DFT results

Calculations on the pentatitanium trisilicide–silicon(001) interface, with interfacial Sn with r2SCAN yield an interface energy of 1.04 J/m².
With r2SCAN, we obtain for the LaRh3–aluminum nitride (0001) interface an interface energy of 1.66 J/m².
Calculations on the palladium monogermanide–Ga2AsSb(001) interface with r2SCAN yield an interface energy of 0.51 J/m².
With r2SCAN, we obtain for the Ta5Sb4–AlGaAs2(110) interface an interface energy of 1.21 J/m².
Calculations on W2B on CdSe(0001) with r2SCAN yield an interface energy of 1.83 J/m².
With r2SCAN, we obtain for the CuZn–β-Ga2O3(100) interface an interface energy of 1.40 J/m².
Calculations on the NbRh3–AlGaN2(0001) interface with r2SCAN yield an interface energy of 1.90 J/m².
Calculations on the SrVO3–silicon(110) interface with r2SCAN yield an interface energy of -2.31 J/m².
Calculations on the Gd5Si3–silicon(111) interface, with interfacial Cl with r2SCAN yield an interface energy of -0.78 J/m².
Calculations on the platinum monogermanide–germanium(110) interface with r2SCAN yield an interface energy of 0.67 J/m².
Calculations on the HfPd3–silicon(110) interface with r2SCAN yield an interface energy of 0.82 J/m².
With r2SCAN, we obtain for the VZn3–gallium nitride (0001) interface an interface energy of 1.15 J/m².